Formula, Space group, Theory, Enthalpy of formation [eV/atom]
trigonal Y3C2, P-3m1, r2SCAN, -0.5